| Formula | Space group | System | Theory | Calculated bandgap [eV] |
|---|---|---|---|---|
| Y2WMoGe2C | Cm | -3% uniaxial strain along [001] | r2SCAN | 0.00 |